Computed values

tetragonal Mg₂NiAuN (No. 123) | r2SCAN meta-GGA | states at the Fermi level per eV per atom of its element (Ni 3d): 0.37 | states at the Fermi level per eV per atom of its element (Au 5d): 0.014 | states at the Fermi level per eV per atom of its element (N 2p): 0.16
monoclinic SrCuIn (No. 12) | r2SCAN meta-GGA | states at the Fermi level per eV per atom of its element (Sr 4d): 0.44 | states at the Fermi level per eV per atom of its element (Cu 3d): 0.090 | states at the Fermi level per eV per atom of its element (In 5s): 0.059 | states at the Fermi level per eV per atom of its element (In 5p): 0.69
monoclinic Pd₂InGa (No. 4) | r2SCAN meta-GGA | states at the Fermi level per eV per atom of its element (Pd 4d): 0.18 | states at the Fermi level per eV per atom of its element (In 5s): 0.080 | states at the Fermi level per eV per atom of its element (In 5p): 0.26 | states at the Fermi level per eV per atom of its element (Ga 4s): 0.085 | states at the Fermi level per eV per atom of its element (Ga 4p): 0.29
rhombohedral Co₃NiAlGe₃ (No. 146) | r2SCAN meta-GGA | states at the Fermi level per eV per atom of its element (Co 3d): 0.30 | states at the Fermi level per eV per atom of its element (Ni 3d): 0.14 | states at the Fermi level per eV per atom of its element (Al 3p): 0.035 | states at the Fermi level per eV per atom of its element (Ge 4s): 0.007 | states at the Fermi level per eV per atom of its element (Ge 4p): 0.046
La6CoAu2 (P21/c) | r2SCAN meta-GGA | states at the Fermi level per eV per atom of its element (La 5d): 0.96 | states at the Fermi level per eV per atom of its element (La 4f): 0.099 | states at the Fermi level per eV per atom of its element (Co 3d): 0.35 | states at the Fermi level per eV per atom of its element (Au 5d): 0.053
Sc4C2SbSe (P-6m2) | r2SCAN meta-GGA | states at the Fermi level per eV per atom of its element (Sc 3d): 0.25 | states at the Fermi level per eV per atom of its element (C 2p): 0.010 | states at the Fermi level per eV per atom of its element (Sb 5s): 0.012 | states at the Fermi level per eV per atom of its element (Sb 5p): 0.32 | states at the Fermi level per eV per atom of its element (Se 4p): 0.009
orthorhombic Hf₃Fe₄Ge₄ (No. 71) | r2SCAN meta-GGA | states at the Fermi level per eV per atom of its element (Hf 5d): 0.48 | states at the Fermi level per eV per atom of its element (Fe 3d): 0.61 | states at the Fermi level per eV per atom of its element (Ge 4s): 0.005 | states at the Fermi level per eV per atom of its element (Ge 4p): 0.12
Y2RuGa (P4/mmm) | r2SCAN meta-GGA | states at the Fermi level per eV per atom of its element (Y 4d): 0.45 | states at the Fermi level per eV per atom of its element (Ru 4d): 0.33 | states at the Fermi level per eV per atom of its element (Ga 4s): 0.020 | states at the Fermi level per eV per atom of its element (Ga 4p): 0.40
tetragonal Fe₃Ga (No. 139) | r2SCAN meta-GGA | states at the Fermi level per eV per atom of its element (Fe 3d): 0.51 | states at the Fermi level per eV per atom of its element (Ga 4s): 0.050 | states at the Fermi level per eV per atom of its element (Ga 4p): 0.25
tetragonal TbCo₂B₂ (No. 139) | r2SCAN meta-GGA | states at the Fermi level per eV per atom of its element (Tb 5d): 0.35 | states at the Fermi level per eV per atom of its element (Co 3d): 0.35 | states at the Fermi level per eV per atom of its element (B 2p): 0.14
orthorhombic CaLa₂PtAl₃Ge₂ (No. 38) | r2SCAN meta-GGA | states at the Fermi level per eV per atom of its element (Ge 4p): 0.16
tetragonal BaMgRhAl₂ (No. 123) | r2SCAN meta-GGA | states at the Fermi level per eV per atom of its element (Ba 5d): 0.84 | states at the Fermi level per eV per atom of its element (Rh 4d): 0.30 | states at the Fermi level per eV per atom of its element (Al 3p): 0.24